Computed values

free-standing ($\bar{1}$11) slab of monoclinic (P21/c) HfO$_{2}$ with 6 cation layers, with 2 H2O taken up on each face, doped with 2 N for O and 1 O vacancy per 44 Å² cell, dopants in the middle layers by one-shot HSE06 on r2SCAN+rVV10 orbitals and geometries (remark: not checked against measurements) → solution energy (taking up NH3 and giving off H2O) 3.044 eV per N